Computed values

TaRuRh2 (P4/mmm)
functional: DFT-PBEsol
density of states within about 0.4 eV of the Fermi level: 0.766 states/eV per atom